{"formula": "C₂CaCrO₆", "sg": "P1̄", "xc": "r2SCAN+U", "mean Cr spin magnetic moment including the spin polarization it induces [μB]": 4}
{"formula": "Br₈Hg₂PdRb₂", "sg": "C2/m", "xc": "r2SCAN+rVV10", "energy spacing of the two uppermost valence bands [eV]": 0.05}
{"formula": "CaGe₂MnRh", "sg": "I4̄m2", "xc": "DFT-r2SCAN", "3d orbital population per Mn atom (occupied states)": 5.6, "DOS-weighted average of E − EF over occupied Mn 3d states [eV]": -2.87, "4d orbital population per Rh atom (occupied states)": 8.5, "DOS-weighted average of E − EF over occupied Rh 4d states [eV]": -2.69, "4s orbital population per Ge atom (occupied states)": 1.5, "DOS-weighted average of E − EF over occupied Ge 4s states [eV]": -9.05}
{"formula": "AgHf₃K₃S₈", "sg": "R3̄m", "xc": "DFT-r2SCAN", "conduction-band density-of-states effective mass [m0]": 2.8, "300 K effective density of conduction-band states NC [per cm³]": 1.2e+20, "CB1–CB2 separation [eV]": 0.00, "hole effective mass [m0]": 0.81, "hole density-of-states effective mass [m0]": 2.3, "NV (300 K) [per cm³]": 8.9e+19}
{"formula": "CuNb₂Sn", "sg": "P4/mmm", "xc": "DFT-r2SCAN", "principal EFG component Vzz at the Nb site [×10²¹ V/m²]": -5.94, "EFG asymmetry (Nb)": 0.74, "magnitude of e²qQ/h at the Nb site [MHz]": 45.9, "max. NQR freq. (Nb) [MHz]": 7.30, "principal EFG component Vzz at the Cu site [×10²¹ V/m²]": -4.96, "EFG asymmetry (Cu)": 0.00}
{"formula": "O₁₃P₃RhSi₂", "sg": "P321", "xc": "DFT-r2SCAN", "first-order pressure coefficient of the electronic gap [meV/GPa]": 24.0, "theoretical slope of Eg versus the natural logarithm of volume [eV]": -1.11, "theoretical aV (lowest direct gap) [eV]": -1.14, "bulk modulus [GPa]": 46.4}
{"formula": "GaLiP₂Sr", "sg": "C2/m", "xc": "DFT-r2SCAN", "effective mass of electrons [m0]": 0.35}
{"formula": "AcCs₂F₁₂Zn₃", "sg": "R3̄m", "xc": "DFT-r2SCAN", "shortest Zn–F distance [Å]": 1.96, "shortest Ac–F distance [Å]": 2.50, "shortest Cs–F distance [Å]": 2.87}